At the r²SCAN level, Y4CNSe2 [P2/m] shows a states at the Fermi level of 0.25 per eV per atom.
According to r²SCAN, VRh2Pt6 [C2/m] has a states at the Fermi level of 1.01 per eV per atom.